Calculated properties

## loss of one H atom from adsorbed CCHCH2CCCH2CH2CHO to the Ir(211) surface, leaving CCHCH2CCCH2CH2CO* and H*
non-spin-polarized r²SCAN+rVV10//rev-vdW-DF2 results
remark: the same calculation in rev-vdW-DF2 missed its lab check; these minima needn't be the lowest
Ea (forward, from the last local minimum before the TS): 0.345 eV
transition-state energy relative to the local minimum just after it on the reaction path: 0.521 eV